We ran HSE06 on a vacancy on the Ga site near the interface of SiO₂ on both polar surfaces of GaN (1.2-Å depth in GaN relative to interface 2, (000-1) (N-polar) GaN face adjoining SiO₂, bonded to 4 N atoms) (remark: one site in one model; one charge is only metastable; includes a wider rearrangement of the stack; not converged with the cell's size; this method missed its lab check) and found that its energy of the +4/+3 transition level relative to the valence-band edge of GaN is -0.49 eV, its (+4/+3) charge transition level below the CBM of GaN is 3.70 eV, its (+4/+3) charge transition level above the VBM of amorphous SiO₂ is 0.57 eV and its energy from the +4/+3 transition level up to the amorphous SiO₂ CBM is 6.90 eV.